With RPBE ΔSCF on r2SCAN+rVV10 geometries, we obtain for an I atom (bonded to Si, and to Co of the surface) of intact adsorbed SiI4 on bare CoSi2(111), ending in a Si-Co-Si trilayer (coverage 0.91 per nm²) (remark: its lab check passed, but had no case like this; at best metastable, as a reacted form is lower) a core-level I 3d5/2 binding energy (from the Fermi level, calibrated to one measured line) of 620.09 eV. With HSE06, we obtain for C substituting for Al (C_{Al}) in ordered In₀.₅Al₀.₅P (P4̄m2, No. 115) (each chemical potential set to the energy per atom of the pure element) (remark: not checked against measurements) a formation energy with Fermi level in mid gap of 5.64 eV, a most stable charge with Fermi level in mid gap of 1 e, a formation energy with Fermi level at valence band top (charge +1) of 4.51 eV, a formation energy with Fermi level at valence band top (charge 0) of 5.89 eV and a formation energy with Fermi level at valence band top (charge -1) of 7.38 eV. Calculations on gaseous Nb(NtBu)Br2 (name: dibromo(tert-butylimido)niobium) with G0W0@ωB97X-D3(BJ)//ωB97X-D3(BJ) (remark: not checked against measurements) yield a binding energy of occupied level 1 (counted from the highest, with levels of like energy grouped) of 8.2 eV, a binding energy of occupied level 2 (counted from the highest, with levels of like energy grouped) of 9.7 eV, a binding energy of occupied level 3 (counted from the highest, with levels of like energy grouped) of 10.3 eV, a binding energy of occupied level 4 (counted from the highest, with levels of like energy grouped) of 10.4 eV, a binding energy of occupied level 5 (counted from the highest, with levels of like energy grouped) of 10.9 eV and a binding energy of occupied level 6 (counted from the highest, with levels of like energy grouped) of 10.9 eV. With ωB97M-V/C-PCM//B3LYP-D4, we obtain for the aqueous cleavage of the Si-O bond of Si(OH)F2-OSiH3 (a cluster model of SiO2) by HF (4 further explicit waters, etchant at 1 mol/L, an alternative to the lowest path found, associative path) (remark: this method missed its lab check) a Gibbs energy barrier at 25 °C (largest rise from the reactants or any minimum reached first) of 48.7 kJ/mol. Calculations on Ga substituting for Ge complexed with Ga substituting for Ge (Ga_{Ge}–Ga_{Ge}) in rutile germanium(IV) oxide (lowest-energy configuration for each charge state) with HSEsol (remark: the pair may not be bound; not checked against measurements) yield a relaxation volume (charge -2, Fermi level at the valence band top) of 6.8 Å³, a relaxation volume (charge -2, Fermi level at the conduction band bottom) of -9.8 Å³, a slope of the formation energy with tensile biaxial strain in the (001) plane (charge -2, Fermi level at the valence band top) of -137 meV/% and a slope of the formation energy with tensile strain under uniaxial stress along [100] (charge -2, Fermi level at the valence band top) of -36 meV/%. With r²SCAN, we obtain for a Ga atom (bonded to 5 O; 3.68 Å from the defect) at an O vacancy holding one H (charge +1; as H on metal; the missing O was bonded to 3 In and 1 Zn; nearest metals In at 2.2 Å, In at 2.5 Å, Zn at 2.5 Å, In at 2.5 Å and In at 3.0 Å) in amorphous In-Ga-Zn oxide (In:Ga:Zn = 1:3:6) (remark: such values missed their lab check; a learned potential made the glass) a quadrupole coupling C_Q of ⁷¹Ga of -25.4 MHz and a field-gradient asymmetry η of 0.04. With optB88-vdW//rev-vdW-DF2, we obtain for CH₃CH₂CH₂N(CH₃)CH₃* → CH₃CHCH₂N(CH₃)CH₃* + H* on Al/Cu-terminated θ-CuAl₂(101) (remark: the same calculation in rev-vdW-DF2 missed its lab check) an activation barrier from the adsorbed reactant of 1.69 eV and an energy of the transition state relative to the gas-phase reactant of 0.43 eV. With HSE06 on r2SCAN+rVV10 geometries, we obtain for a polar o-phase (Pca21) Hf₀.₅Zr₀.₅O₂ (100) film with 6 layers of metal ions and vacuum on both sides (polar c axis, layer-by-layer Hf/Zr ordering, 2 adsorbed HF per face per 26 Å² surface unit cell) (remark: not checked against measurements; the bare film is only metastable; sensitive to the arrangement of H) a change in ionisation energy from the bare film (from the bulk band edge, mean of both faces) of -0.23 eV. With HISS, we obtain for interstitial O near the interface of amorphous Al2O3 on amorphous In3GaZn2O8 (1.3 Å into the amorphous Al2O3 from interface 1, bonded to 2 O at charge +2, bonded to 3 Al at charge -2) (remark: one site in one model; a metastable level in HSE06; the defect moves or rebonds away from this site; its depth differs with its charge; the same calculation in HSE06 missed its lab check) a transition level above valence band of amorphous In3GaZn2O8 (-1/-2) of 1.76 eV. Calculations on the aqueous oxidation of the Ge-H bond of GeH3-H by H2O2 with F⁻ (3 further explicit waters, etchant at 1 mol/L, its parts already together, one-step oxidation) with ωB97M-V/SMD//B3LYP-D4 (remark: this method missed its lab check; probably too high, as this functional overestimates saddles with a long O-O bond; ωB97M-V's barriers for Ge and SiGe are far above those from measured etch rates) yield a gas-phase electronic part of the Gibbs energy barrier at 25 °C of 123.1 kJ/mol, a continuum solvation part of the Gibbs energy barrier at 25 °C of 11.5 kJ/mol, a zero-point part of the Gibbs energy barrier at 25 °C of -6.2 kJ/mol, a thermal enthalpy part of the Gibbs energy barrier at 25 °C of 2.3 kJ/mol and an entropic (-TΔS) part of the Gibbs energy barrier at 25 °C of 34.6 kJ/mol. Calculations on the reaction GaCl3* + PEt3(g) → GaCl3(PEt3)* at a top Ga atom (originally bonded to 3 O) on clean β-Ga₂O₃(010) surface (1.37 nm² supercell) with RPBE//r2SCAN+rVV10 (remark: not checked against measurements; a state may be metastable; the surface is metastable, as it has a lower form) yield a reaction energy of the ligand's uptake of -0.17 eV. With r²SCAN, we obtain for an O atom (bonded to 1 In and 2 Ga; 3.97 Å from the defect) at interstitial H (charge -1; as a hydroxyl; nearest metals Zn at 2.3 Å, Zn at 2.3 Å, Zn at 2.5 Å, Zn at 2.6 Å and Zn at 2.8 Å) in In-Ga-Zn oxide (amorphous, 2:1:3 metal atomic ratio) (remark: such values missed their lab check; a learned potential made the glass; metals trap two of the electrons, and in HSE06 such forms are almost never as stable as charge +1; includes a lasting rearrangement of the glass) a quadrupole coupling C_Q of ¹⁷O of 4.33 MHz and a field-gradient asymmetry η of 0.22.